At the HISS level, a (100) slab of tetragonal SnMgNa₂Se₄ (No. 82) (17.2 Å thin film) (remark: doubtful: it includes the strain energy of another functional's geometry) shows an E_surf of 0.35 J m-2.
At the PET-OMAD-S (machine-learned potential) level, tetragonal MoNb (No. 129) shows a C44 of 47.72 GPa, a Poisson's ratio from the Hill-averaged bulk and shear moduli of 0.361, a longitudinal wave speed cL in a polycrystal of 5.417 km s⁻¹, a S-wave velocity of the polycrystalline material of 2.527 km s⁻¹ and an elastic Debye temperature θD of 334.0 K. As measured, Nb0.5Mo0.5 (alloy, bcc, Im-3m) has a Debye temperature of 380 K (calorimetric).
According to r²SCAN, Pb on the Sc site (PbSc) in thortveitite (scandium pyrosilicate) (1 out of 6) has a total magnetic moment per cell of 0.999 μB and a highest spin moment of any atom of 0.266 μB.
At the PBEsol level, a (11-20) film of Ga4N3P (about 8 Å thick (on the ordered crystal's own axes), with As for the outermost P) shows an average nearest-neighbor distance of 1.966 Å, a thickness excluding van der Waals radii of 8.414 Å and a substituent–host NN distance in the slab of 2.357 Å.
At the r2SCAN+SOC level, a neutral Ga-on-Zr antisite (GaZr) in trigonal Ga₅RhZr₃ (No. 157) (27-atom cell, chemical potentials of the pure elements) (remark: doubtful: it includes the strain energy of another functional's geometry) shows a formation enthalpy of 2.21 eV.
At the LDA level, a (110) slab of monoclinic Ga₅Mg (No. 12) (14.7 Å thin film) shows an electronic DOS in a window of about ±0.2 eV centered on the Fermi energy of 0.378 states/eV per atom.
According to r²SCAN, N on the O site (NO) in orthorhombic LiH₂OCl (No. 51) (1 out of 8) (remark: doubtful) has a highest spin moment of any atom of 0.307 μB.
At the PBEsol level, a (100) slab of tetragonal AlBAs₂ (No. 115) (5.5 Å thin film) shows an E_surf of 0.96 J m-2.
At the PET-OMat-S (machine-learned potential) level, a neutral vacant As site (VAs) in monoclinic KAsS₃ (No. 4) (30-atom cell, chemical potentials of the pure elements) shows a formation enthalpy of 1.65 eV.
According to HSE06, Cl substituting for N (site 2 of 7) in HfZr5TiN7 (Cm) (1 in 21) (remark: doubtful: it includes the strain energy of another functional's geometry) has a substitution energy of 2.96 eV.
According to MN12-L, orthorhombic platinum monosilicide (No. 62) has an electronic DOS in a window of about ±0.4 eV centered on the Fermi energy of 0.233 states/eV per atom.
At the r²SCAN level, Hf substituting for Ca in CaAu2Al (P63/mmc) (1 in 8) shows an electronic DOS in a window of about ±0.4 eV centered on the Fermi energy of 0.364 states/eV per atom.
At the r²SCAN level, trigonal RuSrTeO₆ (No. 149) shows a mean atomic volume of 14.2 A^3/atom.
According to HSE03, a (110) slab of monoclinic CoY₃Te (No. 11) (13.8 Å thin film) (remark: doubtful: it includes the strain energy of another functional's geometry) has an E_surf of 1.09 J m-2.
At the PBEsol level, the (010) surface of In2Al3PAs4 (Cm) (6.1 Å film) shows a calculated VBM–CBM gap of 0.38 eV.
At the GAM level, Ti5Mo3N4 (Pmm2) shows an electronic DOS in a window of about ±0.4 eV centered on the Fermi energy of 0.668 states/eV per atom.